Simulation summary

WSSe (Pm), sheet, 1L; DFT (PBE) (remark: doubtful); CBM depth below vacuum 3.13 eV
ordered Cd0.5Zn0.5O (P3m1); HSE03; calculated band gap E_g 1.21 eV